Calculated properties

According to r²SCAN, CsMnH₃ (space group P6₃/mmc) has an enthalpy of formation of -0.19 eV per atom.

According to r²SCAN, Sc₄GeAs₂S (space group P2/m) has an enthalpy of formation of -1.56 eV per atom.

At the r²SCAN+rVV10 level, C₁₄H₄Cl₂N₂O₆ (space group P2₁/c) shows an enthalpy of formation of -0.12 eV per atom.

According to r²SCAN, Sr₃Ag₃Au (space group C2/m) has an enthalpy of formation of -0.41 eV per atom.

According to r²SCAN, Sr₂Au₃Al₄Si (space group P-4m2) has an enthalpy of formation of -0.60 eV per atom.

According to r²SCAN, Ni₃Pd₁₃ (space group Amm2) has an enthalpy of formation of 0.00 eV per atom.

According to r²SCAN, NbCoAl (space group Amm2) has an enthalpy of formation of -0.33 eV per atom.

According to r²SCAN+U+rVV10, TlFeBr₄ (space group I4₁/amd) has an enthalpy of formation of -0.73 eV per atom.

According to r²SCAN+rVV10, CsSnH (space group P2₁/m) has an enthalpy of formation of -0.31 eV per atom.

At the r²SCAN level, Na₂ZrSnS₄ (space group P2/m) shows an enthalpy of formation of -1.36 eV per atom.

At the r²SCAN level, Ag2SnF8 (space group C2/m) shows an enthalpy of formation of -1.91 eV per atom.

At the r²SCAN level, Zr₅In₄ (space group P6₃/mcm) shows an enthalpy of formation of -0.38 eV per atom.